First-principles data

According to MACE-MPA-0 (machine-learned potential), the rock-salt HfN (001) surface (9.1 Å thick film) has a specific surface energy of 1.4 J m⁻².

According to GGA-PBE, the MoRu (11-20) surface (P-6m2, No. 187) (5.5 Å thick film) (remark: doubtful: it includes the strain energy of another functional's geometry) has a specific surface energy of 2.7 J m⁻².

At the GGA-PBEsol level, the (110) surface of Fe2PtPd (Pmmm) (8.7 Å film) shows a specific surface energy of 2.1 J m⁻².

According to SevenNet-0 (machine-learned potential), the B2 NiAl (110) surface (Pm-3m, No. 221) (10.1 Å thick film) has a specific surface energy of 1.1 J m⁻².

At the vdW-DF-C09 level, the ordered Sc0.5Al0.5N (11-20) surface (P3m1, No. 156) (6.7 Å thick film) (remark: doubtful: it includes the strain energy of another functional's geometry) shows a specific surface energy of 1.9 J m⁻².

According to r2SCAN+D3(BJ), the (11-20) surface of Hg4ZnSe5 (R3m) (6.4 Å film) (remark: doubtful: it includes the strain energy of another functional's geometry) has a specific surface energy of 0.3 J m⁻².

According to GGA-PBE, the ordered LaNiGa1.5Al0.5 (100) surface (Cmmm, No. 65) (4.2 Å thick film) has a specific surface energy of 1.2 J m⁻².

At the r2SCAN+D4 level, the AuSb2 (001) surface (Pa-3, No. 205) (6.8 Å thick film) (remark: doubtful: it includes the strain energy of another functional's geometry) shows a specific surface energy of 0.6 J m⁻².

According to GGA-PBEsol, the Zr2CSi (010) surface (Pmc21, No. 26) (10.1 Å thick film) has a specific surface energy of 2.2 J m⁻².

According to GGA-PBEsol, the TiSi (100) surface (Cmmm, No. 65) (7.2 Å thick film) has a specific surface energy of 1.7 J m⁻².

According to GGA-PBEsol, the L10 PdAu (110) surface (8.0 Å thick film) has a specific surface energy of 1.6 J m⁻².

According to MACE-MPA-0 (machine-learned potential), the CsI3 (001) surface (Pnma, No. 62) (15.7 Å thick film) has a specific surface energy of 0.1 J m⁻².

According to GGA-PBE, the Ru2Ir (100) surface (Immm, No. 71) (9.5 Å thick film) has a specific surface energy of 3.0 J m⁻².

At the PET-OMat-S (machine-learned potential) level, the CaMgSi (001) surface (Pnma, No. 62) (8.2 Å thick film) shows a specific surface energy of 0.8 J m⁻².

According to rigid-ion Morse (force field), the (001) surface of Mg2ZnO3 (Immm) (4.5 Å film) has a specific surface energy of 2.0 J m⁻².

At the revPBE level, the GaAl2 (001) surface (Immm, No. 71) (17.4 Å thick film) (remark: doubtful: it includes the strain energy of another functional's geometry) shows a specific surface energy of 0.8 J m⁻².

Experiment gives NbC (Fm-3m) a mean surface energy of 2.35 J/m². At the GGA-PBE level, the (10-10) surface of NbC (P63/mmc) (6.4 Å film) shows a specific surface energy of 2.0 J m⁻².

According to DFT-LDA, the (110) surface of SnP (I4mm) (13.5 Å film) (remark: doubtful: it includes the strain energy of another functional's geometry) has a specific surface energy of 0.7 J m⁻².

Measurements on TiO2 (rutile, P42/mnm) find a mean surface energy of 2.2 J/m² (surface enthalpy). According to GGA-PBEsol, the TiO2-II (010) surface (Pbcn, No. 60) (5.5 Å thick film) has a specific surface energy of 1.0 J m⁻².

According to PET-OMat-S (machine-learned potential), the LaNiSi (110) surface (I41md, No. 109) (4.4 Å thick film) has a specific surface energy of 1.1 J m⁻².

At the RPBE level, the BAlAsSb (11-20) surface (R3m, No. 160) (5.8 Å thick film) (remark: doubtful: it includes the strain energy of another functional's geometry) shows a specific surface energy of 0.6 J m⁻².

At the rSCAN level, the (001) surface of LiH (Fm-3m) (16.1 Å film) shows a specific surface energy of 0.4 J m⁻².

At the MACE-MPA-0 (machine-learned potential) level, the Y2Sc3N5 (100) surface (C2/m, No. 12) (14.2 Å thick film) shows a specific surface energy of 2.5 J m⁻².

According to SevenNet-0 (machine-learned potential), the LaIrSi3 (100) surface (I4mm, No. 107) (8.5 Å thick film) has a specific surface energy of 1.0 J m⁻².

At the GGA-PBE level, the ordered PbSe0.8Te0.2 (100) surface (C2/m, No. 12) (12.6 Å thick film) (remark: doubtful: it includes the strain energy of another functional's geometry) shows a specific surface energy of 0.4 J m⁻².

According to DFT-LDA, the Co2PdNi2 (110) surface (I4mm, No. 107) (5.3 Å thick film) has a specific surface energy of 2.7 J m⁻².

According to PET-OMAD-S (machine-learned potential), the (100) surface of Ga2AsCl (Pmn21) (4.0 Å film) has a specific surface energy of 0.2 J m⁻².

At the r²SCAN level, the NiCuO4 (110) surface (Imma, No. 74) (7.9 Å thick film) (remark: doubtful: it includes the strain energy of another functional's geometry) shows a specific surface energy of 1.0 J m⁻².

At the GGA-PBE level, the CaZn2Sb2 (10-11) surface (P-3m1, No. 164) (6.9 Å thick film) shows a specific surface energy of 0.3 J m⁻².

According to PET-OMAD-S (machine-learned potential), the (100) surface of TiW2 (Fmmm) (7.8 Å film) has a specific surface energy of 3.3 J m⁻².

According to GGA-PBEsol, the AlB2-type LuB2 (11-20) surface (6.4 Å thick film) has a specific surface energy of 2.9 J m⁻².

At the DFT-LDA level, the Na2CdPb (110) surface (F-43m, No. 216) (5.3 Å thick film) (remark: doubtful: it includes the strain energy of another functional's geometry) shows a specific surface energy of 0.4 J m⁻².